Crystal; Symmetry; Case; Functional; Average distance from each atom to its closest neighbor [angstrom]; Mean bond length between the Os site and its 7 nearest neighbours [angstrom]
WOs3P6Sb2; Cm; on the lattice of WMo3P6Sb2; r2SCAN; 2.384; 2.552